First-principles data

[LDA on r2SCAN+rVV10 geometries] freestanding (101)-oriented Hf0.5Zr0.5O2 thin film 8 cation layers thick, cut from the ferroelectric orthorhombic Pca2_1 phase, [001] polar axis, Hf and Zr on alternating atomic planes, adsorption of 4 H2O per face plus transfer of 1 H⁺ from the positive to the negative face in each 37 Å² cell (remark: not checked against measurements; the bare film is only metastable): ΔE per cell for H2O uptake by the bare film (ΔE < 0 is favorable) = -14.279 eV